Simulation summary

crystal & space group & case & method & remark & result \\
\hline
unpassivated silicon (100) in the p(2×2) tilted-dimer structure & - & S atom (bonded to H and C, and to Si of the surface) of intact adsorbed MeSH, adsorbate coverage of 0.85 per nm² & r²SCAN ΔSCF on r²SCAN+rVV10 geometries & not checked against measurements; at best metastable, as a reacted form is lower & core-level S 2p3/2 binding-energy shift (relative to S bonded to H and C in gaseous MeSH) -0.05 eV; initial-state part of the S 2p3/2 shift (relative to S bonded to H and C in gaseous MeSH) 2.89 eV; final-state (screening) part of the S 2p3/2 shift (relative to S bonded to H and C in gaseous MeSH) -2.94 eV \\
CO adsorbed on bare α-Al2O3(0001) & - & coverage 0.73 per nm², intact & RPA@PBEsol//r²SCAN+rVV10 & - & E$_{slab}$+ads − E$_{slab}$ − E$_{ads}$,free -0.50 eV \\
a free-standing (111) film of 5 cation layers cut from polar orthorhombic (Pca21) ZrO2 & - & polar axis c, with 1 × (O replaced by 2 F) on each face per 46 Å² cell & r²SCAN+rVV10 & not checked against measurements; it may have no barrier to the lower form; only metastable & relative polar displacement (film center/bulk, along P$_{bulk}$) 65 %; abs. IP polar displacement, cations vs. anions, film center 0.189 Å; out-of-plane cation displacement relative to the anions at the slab centre (towards the positive face) 0.061 Å \\
monoclinic HfO$_2$ & P2$_1$/c & substitutional tin impurity at the hafnium site complexed with a substitutional aluminum impurity at the hafnium site, charge -1, atom: Sn with 7 O at 2.04 to 2.60 Å, part of the defect & r²SCAN ΔSCF & such values missed their lab check, which had only other elements & Sn 3d XPS chemical shift vs. Sn on the Hf site (q = 0) -0.11 eV; initial-state component of the Sn 3d XPS chemical shift, referenced to tin substituting for hafnium in the 0 charge state -0.09 eV; final-state contribution to the Sn 3d core-level shift relative to Sn on the Hf site in charge state 0 -0.02 eV \\
pre-reaction complex of the gas-phase insertion WO$_2$Cl$_2$ + SiF$_2$ → WO$_2$(SiClF$_2$)Cl & - & spin multiplicity 1 & ωB97X-D3(BJ) & - & W–Cl separation for the bond that undergoes scission in the reaction 2.24 Å; Mayer bond order (MBO) of the W–Cl bond cleaved during the reaction 1.18; d(W–Si) for the bond formed by the reaction 3.06 Å; W–Si Mayer BO (bond made in the reaction) 0.12; d(Si–Cl) for the bond formed by the reaction 4.03 Å; Si–Cl Mayer BO (bond made in the reaction) 0.00 \\
amorphous phase of In-Ga-Zn-O with 5:1:3 cation stoichiometry & - & O atom (bonded to 3 In; 3.18 Å from the defect) at an O vacancy holding two H (charge +2; as one H on metal and a hydroxyl; the missing O was bonded to 3 In and 1 Zn; nearest metals In at 2.0 Å, In at 2.5 Å, In at 2.6 Å, Zn at 2.6 Å and In at 3.6 Å) & LAK on r²SCAN geometries & such values missed their lab check; a learned potential made the glass & NQCC C_Q for ¹⁷O 5.69 MHz \\
reaction Ru(CH3C(CH)CHC(CH2)CH3)(dmpd)* → Ru(dmpd)* + CH3C(CH)CHC(CH2)CH3* on Ru(10-15) & - & dmpd: 2,4-dimethylpentadienyl & rev-vdW-DF2 & this method puts whole depositions too far uphill & surface reaction energy ΔE, each adsorbate in its own cell -0.47 eV \\
bare CoSi2(111), ending in a Si-Co-Si trilayer & - & surface Si atom (bonded to 3 Co and 2 Si, and to Cl and Hf of the adsorbate; level with the adsorbate-free surface's top heavy atom; one of 2 alike) beside intact adsorbed HfCl4, coverage 0.91 per nm² & r²SCAN ΔSCF on r²SCAN+rVV10 geometries & its lab check passed, but had no case like this; at best metastable, as a reacted form is lower & Si 2p3/2 core-level binding energy (CLBE, Fermi-level reference, aligned to one measured peak) 99.42 eV; ΔE$_B$(Si 2p3/2) relative to the substrate line 0.04 eV; initial-state component of the Si 2p3/2 binding energy shift with respect to the substrate line 0.13 eV; final-state (screening) contribution to the Si 2p3/2 binding energy shift from the substrate line -0.09 eV \\
HfZrO4 & Pc & S on O's site, polar orthorhombic phase, Hf and Zr in alternate (001) planes, charge 0, on the O site with 2 Hf at 2.04 to 2.14 Å and 1 Zr at 2.17 Å, atom: O with 2 Hf at 2.07 to 2.14 Å and 2 Zr at 2.20 to 2.29 Å, 4.2 Å from the defect & PBEsol ΔSCF on r²SCAN geometries & such values missed their lab check & O 1s core-level shift relative to the same site in the perfect crystal 0.22 eV; O 1s BE shift referenced to the mean over O sites in the pristine host 0.44 eV \\
non-crystalline In$_2$O$_3$ & - & In atom (bonded to 6 O; 2.66 Å from the defect) (the lower in coupling of 2 such) at an O vacancy holding two H (charge +2; as one H on metal and a hydroxyl; the missing O was bonded to 4 In; nearest metals In at 2.0 Å, In at 2.3 Å, In at 2.4 Å, In at 3.0 Å and In at 3.7 Å) & LAK on r²SCAN geometries & such values missed their lab check, which had only other elements; a learned potential made the glass & quadrupole coupling constant C_Q of ¹¹⁵In -164 MHz \\
wurtzite Zn$_{0.67}$Mg$_{0.33}$O doped with 8.33% Ca on the cation sites & - & 0 GPa, Zn$_{28}$Mg$_{16}$Ca$_4$O$_{48}$ quasirandom supercell, single configuration & r2SCAN & the same calculation in r2SCAN+rVV10 missed its lab check & ε$_∞$ perpendicular to c 3.56; ε$_∞$,∥ 3.61 \\
gas-phase reaction WBr5 + NH3 → WBr4(NH2) + HBr & - & - & r²SCAN-D4//PBE0-D3(BJ) & not checked against measurements; spin-orbit coupling is treated only roughly; the barrier from the reactants' complex may be much higher & ΔH^‡ at 298 K for one step, referenced to isolated reactants 15.6 kJ/mol \\
methylated amorphous SiO2 (a model of SiOCH), with 2.8 Si-CH3 and 1.4 OH per nm² & - & reaction O-H* + HfCp2Me2 → O-Hf(C5H5)2Me* + CH4 (HfCp2Me2 = bis(cyclopentadienyl)dimethylhafnium), 1.45 nm² cell & ωB97M-V//r²SCAN+rVV10 & r2SCAN+rVV10 missed its lab check on barriers; one patch of a glass that a learned potential made; the slab may have a lower form & reaction barrier from the adsorbed state 0.48 eV; E$_{TS}$ − E(separated reactants) -0.35 eV \\
homogeneous gas reaction in which Rh(CH$_2$CHCH$_2$)(CO)$_2$ and AlH$_3$ swap ligands to yield RhH(CO)$_2$ and AlH$_2$(CH$_2$CHCH$_2$) & - & - & ωB97M-V//ωB97X-D3(BJ) & not checked against measurements & enthalpy of reaction at 298 K 87.5 kJ/mol; reaction free energy ΔG at 100 °C and 1 bar 69.4 kJ/mol; reaction free energy ΔG at 200 °C and 1 bar 64.1 kJ/mol; reaction free energy ΔG at 300 °C and 1 bar 58.7 kJ/mol; reaction free energy ΔG at 400 °C and 1 bar 53.3 kJ/mol \\
OsSi & Pm$\bar{3}$m & chlorine interstitial & r²SCAN + defect scattering theory & not checked against measurements; may not be converged with the cell's size; spin-orbit coupling would change it & residual resistivity per atomic percent in the dilute limit 18.8 μΩ cm per at.% \\
beta-Si$_3$N$_4$ & P6$_3$/m & substitutional manganese impurity at the silicon site, charge +1, spin 1, about Cs symmetry, nucleus: Mn with 4 N at 1.74 to 1.78 Å, part of the defect and with the most spin & r²SCAN on HSE06 geometries & transition-metal guests' couplings missed their lab check; the orbital term is left out, and may be large & A$_{iso}$(⁵⁵Mn) -65.6 MHz; dipolar part T of the ⁵⁵Mn hyperfine interaction (A∥ = a$_{iso}$ + 2T) -28.4 MHz \\